Simulation summary

crystal & symmetry & system & method & remark & result & measured \\
\hline
In2AlGaTe6 & P1 & - & GGA-PBEsol & without LO-TO splitting & highest phonon wavenumber at q = 0 (without LO–TO splitting) 322 cm^-1 & - \\
In₃Ga₂B₂As₇ & R3m & in the In₃Ga₂B₂P₇ lattice & PET-OMAD-S (machine-learned potential) & without LO-TO splitting & highest phonon wavenumber at q = 0 (without LO–TO splitting) 670 cm^-1 & - \\
LaTeCl & P4/nmm & - & GW (G₀W₀@HSE06) & - & theoretical electronic band gap 1.45 eV & - \\
TiMoCu & P4/nmm & - & GGA-PBEsol & - & atomic volume 14.2 Å³ per atom & - \\
Mg₄Zn₃O₇ & I4/mmm & (001)-plane biaxial strain: -4.5% & HSE & - & theoretical electronic band gap 3.45 eV & - \\
β-magnesium pyrovanadate & - & ε_[100] = -0.8%, uniaxial & GGA-PBEsol & without LO-TO splitting & highest phonon wavenumber at q = 0 (without LO–TO splitting) 1024 cm^-1 & - \\
Nb₂Ru₃Co & R-3m & - & MACE-MPA-0 (machine-learned potential) & - & atomic volume 14.8 Å³ per atom & - \\
BaCaBiF & P4/nmm & - & HSE & without LO-TO splitting & highest phonon wavenumber at q = 0 (without LO–TO splitting) 221 cm^-1 & - \\
RhPtO₂ & R-3m & - & MACE-MPA-0 (machine-learned potential) & - & maximum zone-centre vibrational frequency of the computational cell 541.9 cm^-1 & - \\
tungsten disulphide (WS₂) & R-3m & - & r²SCAN+rVV10 & - & N(E) within ~0.2 eV of E_F 0.360 states/eV per atom; average Fermi velocity 4.726 10⁵ m/s & - \\
Ti3Rh & Fm-3m & - & MACE-MPA-0 (machine-learned potential) & not the ground state & atomic volume 15.7 Å³ per atom & - \\
HfNbSi₂O₇ & C2 & - & CHGNet 0.3.0 (machine-learned potential) & doubtful: it relaxed to a cell whose proportions differ from the given one's by over 8% & frequency of the lowest Γ-point optical mode (negative values denote imaginary frequencies) 84.17 cm^-1 & - \\
HgTl₂PbCl₄ & C2/m & (100) biaxial strain, ε_∥ = -3%, ε_⊥ = 0 & r²SCAN & - & mean NN distance 2.973 Å; d_min(Cl–first shell) 2.847 Å; longest center-to-vertex distance in the Cl coordination polyhedron 3.138 Å & - \\
NaCu₂PSeS₃ & Cm & - & PBEsol+U & doubtful & orientationally averaged effective hole mass (harmonic average) 0.735 m0 & - \\
Ni₄Zn₃Al & I4/mmm & - & HSE & - & bulk modulus 157 GPa & - \\
B₄PAsSb₂ & R3m & - & GGA-PBEsol & doubtful & ⟨ε_∞⟩ 10.68; mean phonon thermal conductivity κ_ph at a temperature of 300 K 132.1 W m⁻¹ K⁻¹; phonon thermal conductivity perpendicular to the c-axis at 300 K 162.1 W m⁻¹ K⁻¹; c-axis component of the lattice thermal conductivity tensor at 300 K 72.03 W m⁻¹ K⁻¹; orientation-averaged phonon thermal conductivity at 300 K for isotopically pure material 156.8 W m⁻¹ K⁻¹; long-wavelength refractive index n_∞ averaged over polarisation directions 3.267 & - \\
HgZnCdSe₃ & Cc & - & Stillinger-Weber (force field) & - & bulk modulus 57 GPa & - \\
Rb₃O₄F & I4/mmm & - & SevenNet-l3i5 (machine-learned potential) & without LO-TO splitting & highest phonon wavenumber at q = 0 (without LO–TO splitting) 1158 cm^-1 & - \\
calcium triphosphide (CaP₃) & C2/m & - & HSE & - & theoretical E_g (direct) 1.300 eV & - \\
CaInFeF6 & P3m1 & - & HSE & - & frequency of the lowest Γ-point optical mode (negative values denote imaginary frequencies) -116.7 cm^-1 & - \\
TiIn3 & I4/mmm & - & AM05 & - & formation enthalpy -0.10 eV atom⁻¹ & - \\
WFe₃Si₂ & P4/mmm & ε_[100] = +0.75%, uniaxial & SevenNet-0 (machine-learned potential) & - & frequency of the lowest Γ-point optical mode (negative values denote imaginary frequencies) 97.98 cm^-1 & - \\
GeSi₂ & I4₁/amd & (001)-plane biaxial strain: +2.4% & PET-OMat-S (machine-learned potential) & - & strain energy E_s 10.76 meV/atom; mean biaxial stress (tension positive) 3.284 GPa & - \\
orthorhombic copper zinc silicon sulfide & - & (001)-plane biaxial strain: +0.75% & PBEsol+U & - & theoretical E_g (direct) 1.672 eV & unstrained Cu2ZnSiS4 (wurtz-stannite, Pmn21): smallest direct gap 3.32 eV (300 K) \\
NbZrTa₂Si₂ & I4mm & - & HSE & - & frequency of the lowest Γ-point optical mode (negative values denote imaginary frequencies) 126.1 cm^-1 & - \\
Ge4AsP3 & I4mm & at 3 GPa & r²SCAN & - & atomic volume 17.8 Å³ per atom & - \\
ZrNi₂Sb & P6₃/mmc & - & HSE & - & N(E) within ~0.2 eV of E_F 0.475 states/eV per atom & - \\
Al4AsTe3 & I4/mmm & - & SevenNet-0 (machine-learned potential) & - & bulk modulus 31 GPa & - \\
B3 magnesium selenide & - & (111)-plane biaxial strain: +2.25% & HSE & - & atomic volume 27.0 Å³ per atom & - \\
Li₄Se₃S & P3m1 & shear strain of +5.4% between the [0001] and [11-20] directions & WC & - & theoretical E_g (direct) 0.398 eV & - \\
CSi₉ & I-4 & - & GFN1-xTB (tight binding) & - & elastic stiffness coefficient c33 156.0 GPa; elastic stiffness coefficient c44 69.95 GPa; ν (Hill average) 0.277; estimated Vickers hardness (empirical correlation) 8.238 GPa; longitudinal acoustic velocity (polycrystalline average) 8.807 km/s; S-wave velocity of the polycrystalline material 4.890 km/s & - \\
In₄PBiSb₂ & R3m & - & TASK & - & N(E) within ~0.2 eV of E_F 0.040 states/eV per atom & - \\